Simulation summary

| compound | symmetry | case | functional | remark | energy of formation [eV] |
|---|---|---|---|---|---|
| tetragonal HfO₂ | - | neutral vacant Hf site, 48-atom cell, O-rich | PBEsol | doubtful | 6.00 |
| TiHfCN | I-4m2, No. 119 | neutral vacant C site (next to 4 Hf and 2 Ti), 32-atom cell, from the pure elements | MACE-MPA-0 (machine-learned potential) | - | 2.01 |